| Crystal | Symmetry | System | Theory | Remark | m_e* [m_0] |
|---|---|---|---|---|---|
| N3OTaY2 | Immm | - | BEEF-vdW | - | 0.24 |
| Ga2Al3AsSb4 | Cm | -2% uniaxial strain along [010] | DFT (PBEsol) | - | 0.06 |
| Br6CsPb2Rb | P4/mmm | - | DFT (PBEsol) | - | 0.19 |
| InO4V | I4_1/a | - | SCAN+rVV10 | - | 1.14 |
| FGeH6N | R3m | - | r2SCAN+D3(BJ) | - | 0.59 |
| AlMgScTe4 | I-4 | +1% uniaxial strain along [110] | r2SCAN meta-GGA | - | 0.58 |
| BePbHgSe3 | Cm | - | TM | doubtful | 0.34 |
| Mn2O6TiZn | R3 | +1.5% biaxial strain in the (0001) plane | DFT (PBEsol) | doubtful: two programs disagree under PBEsol | 2.21 |
| Br2HfI4In2 | C2/m | +3% biaxial strain in the (100) plane, other dimensions held | HSE06 hybrid DFT | - | 1.09 |
| GaHSiSr | P3m1 | -2.4% biaxial strain in the (10-10) plane | MS2 | - | 0.29 |
| BrF3Rb4 | Pmmm | - | DFT-LDA | - | 0.44 |
| LaNaO8SSe | P3m1 | on the lattice of LaAgSeSO8 | r2SCAN meta-GGA | doubtful | 1.00 |